Computed values

compound	space group	functional	energy separation between the two highest valence bands [eV]
Rb<sub>2</sub>CuRhCl<sub>6</sub>	Fm-3m, cubic	r2SCAN	0.00
PrAsTe	Pnma	r2SCAN+rVV10	0.00